Simulation summary

According to r2SCAN+rVV10, the band of the O-H stretch of weakly hydrogen-bonded OH bonded to two Al and Mo (one mode per cell) at the reacting site after the step O-H* + O-MoF5* → (O)2MoF4* + HF (earlier: MoF6 binds at O-H and loses F as HF) on hydroxyl-terminated α-Al2O3(0001) (15.3 μ-OH/nm²) (cell covering 1.4 square nanometres) (remark: the product may have lower forms) has a ⟨d⟩ of the stretching bonds of 0.963 Å, a Cartesian harmonic force constant k coupling the two atoms along their bond of 48.4 eV/Å² and a hydrogen-bonded H···O separation of 2.30 Å. At the r2SCAN+rVV10 level, the band of the antisymmetric N-H stretch of hydrogen-bonded NH2 bonded to Si (the lower in wavenumber of 2 such; 3 modes per cell) at the reacting site after the step N-MoF5* + N2H4 → N-MoF4(NHNH2)* + HF (earlier: MoF6 binds at N-H and loses F as HF; one surface proton had also moved) on β-phase Si3N4 (0001) surface with areal densities of 6.0 NH2/nm² and 6.0 NH/nm² (cell covering 1.5 square nanometres) (remark: the product may have lower forms) shows a ⟨d⟩ of the stretching bonds of 1.013 Å, a Cartesian harmonic force constant k coupling the two atoms along their bond of 41.1 eV/Å² and a hydrogen-bond length from H to F or N of 2.17 Å. At the r2SCAN+rVV10 level, the band of the Si-H stretch of SiH bonded to Ge and two Si (one mode per cell) at the reacting site before the step H* + Cl* → HCl(g) (at the two atoms of one dimer (Si-H and Ge-Cl)) on otherwise clean Si(001)-2×1 (2.4 nm² cell) shows a ⟨d⟩ of the stretching bonds of 1.488 Å and a Cartesian harmonic force constant k coupling the two atoms along their bond of 16.6 eV/Å². According to GGA-PBEsol, the band of the Mo-Cl stretch of Cl bonded to Mo (one mode per cell) at the reacting site after the step O-MoCl4* + H2O + H2O → O-MoCl3(OH)* + HCl + H2O (earlier: MoCl5 binds at O-H and loses Cl as HCl) on low-cristobalite SiO2(101) (single-silanol coverage: 4.9 nm⁻²) (cell covering 1.6 square nanometres) (remark: the product may have lower forms) has a ⟨d⟩ of the stretching bonds of 2.250 Å. According to rev-vdW-DF2, the band of the antisymmetric C-H stretch of CH3 bonded to C (mixed with the antisymmetric C-H stretch of CH2 bonded to C and S; the lower in wavenumber of 2 such; one mode per cell) at the reacting site after the step EtSH → SEt* + H* (EtSH dissociates at a bond to H) on clean Cu(111) (cell covering 0.9 square nanometres) (remark: the product may have lower forms) has a ⟨d⟩ of the stretching bonds of 1.103 Å. According to rev-vdW-DF2, the band of the antisymmetric Si-H stretch of SiH2 bonded to Si (one mode per cell) at the reacting site after the step Si2H6(g) → Si2H5* + H* (at the two atoms of one dimer (bare Si and bare Si)) on clean Si0.75Ge0.25(001)-2×1 (2.4 nm² cell) (remark: the product may have lower forms) has a ⟨d⟩ of the stretching bonds of 1.497 Å. According to r2SCAN+rVV10, the band of the symmetric C-H stretch of CH3 bonded to N (6 modes per cell) at the reacting site after the step O-H* + Hf(NMe2)4 → O-Hf(NMe2)3* + HNMe2 on OH/H-terminated Ge(100)-(2×1) (one of each per dimer, all OH on the same side of the dimer row) (cell covering 1.3 square nanometres) (remark: the product may have lower forms) has a ⟨d⟩ of the stretching bonds of 1.101 Å and a Cartesian harmonic force constant k coupling the two atoms along their bond of 27.4 eV/Å². According to GGA-PBEsol, the band of the Hf-F stretch of F bonded to three Hf (mixed with the skeletal bend at Hf bonded to five F and four O; skeletal bend at Hf bonded to four F and three O; 5 modes per cell) on fluorinated monoclinic HfO2(-111), with 18.3 F per nm² (cell covering 1.3 square nanometres) has a ⟨d⟩ of the stretching bonds of 2.208 Å. At the rev-vdW-DF2 level, the band of the Al-Cl stretch of Cl bonded to Al (one mode per cell) at the reacting site after the step HfCl4 → HfCl3* + Cl* on bare Al(111) (1.1 nm² cell) (remark: the product may have lower forms) shows a ⟨d⟩ of the stretching bonds of 2.178 Å.